DFT results

Calculations on MgTi2O5 (Pmmn) with rigid-ion Morse (force field) (remark: doubtful: it relaxed to a cell whose proportions differ from the given one's by over 8%) yield an energy relative to the Cmcm phase of 178.8 meV/atom.

Calculations on α-cristobalite SiO2 (P4_12_12) with MACE-MPA-0 (machine-learned potential) yield an energy relative to the Cmcm phase of -9.98 meV/atom.

Calculations on LiTaO3 (Pnma) with PBEsol yield an energy relative to the Cmcm phase of -88.74 meV/atom.

With PET-MAD-S 1.6 (machine-learned potential), we obtain for PbSe (Pm-3m) (remark: doubtful: it includes the strain energy of another functional's geometry) an energy relative to the Cmcm phase of 221.8 meV/atom.

With LDA, we obtain for SrZrO3 (Imma) (remark: doubtful: it includes the strain energy of another functional's geometry) an energy relative to the Cmcm phase of -2.98 meV/atom.

With PBE, we obtain for α-SnSe (remark: doubtful: it includes the strain energy of another functional's geometry) an energy relative to the Cmcm phase of -6.36 meV/atom.

With LDA (VWN), we obtain for TlI (Fm-3m) (remark: doubtful: it includes the strain energy of another functional's geometry) an energy relative to the Cmcm phase of 14.62 meV/atom.

Calculations on CdVO3 (Cmmm) with revTPSS (remark: doubtful: it includes the strain energy of another functional's geometry) yield an energy relative to the Cmcm phase of 307.3 meV/atom.

Calculations on NaCuO2 (Cmc21) with WC (remark: doubtful: it includes the strain energy of another functional's geometry) yield an energy relative to the Cmcm phase of 52.06 meV/atom.

With r2SCAN+rVV10, we obtain for AuO2 (Fd-3m) (remark: doubtful: it includes the strain energy of another functional's geometry) an energy relative to the Cmcm phase of 124.3 meV/atom.

With WC, we obtain for Ag2S (Fm-3m) (remark: doubtful: it includes the strain energy of another functional's geometry) an energy relative to the Cmcm phase of 58.02 meV/atom.

Calculations on NaOH (Pbcm) with PBEsol yield an energy relative to the Cmcm phase of -2.66 meV/atom.